DFT results

crystal  symmetry  system  functional  result
Mg₄ZnO₅  Immm, #71  at 8 GPa  PBEsol  computed lowest direct band-gap energy E_dir 3.836 eV
B₄AsP₃  Cm, #8  -  PET-OMAD-S (machine-learned potential)  bulk modulus K 153 GPa